Computed values

hexagonal Ca1 Ga2 in P6_3/mmc; r2SCAN; electron-phonon resistivity at 300 K: 31.4 uOhm cm
tetragonal Au2 Si2 Sr1 in I4/mmm; PBEsol; electron-phonon resistivity at 300 K: 15.2 uOhm cm
cubic As1 Ir1 Sr1 in P2_13; PBEsol; electron-phonon resistivity at 300 K: 45.4 uOhm cm
BaAu2H in P-6m2; PBEsol; electron-phonon resistivity at 300 K: 20.3 uOhm cm
trigonal C1 Na1 O2 Zr2 in P-3m1; PBEsol; electron-phonon resistivity at 300 K: 26.3 uOhm cm
Sc3Ru3SiAs2 in P-62m; PBEsol; electron-phonon resistivity at 300 K: 21.0 uOhm cm
hexagonal Ca3 Cd3 Pt2 Rh1 in P-62m; r2SCAN; electron-phonon resistivity at 300 K: 16.4 uOhm cm
tetragonal Ni1 O1 P1 Y1 in P4/nmm; PBEsol; electron-phonon resistivity at 300 K: 28.8 uOhm cm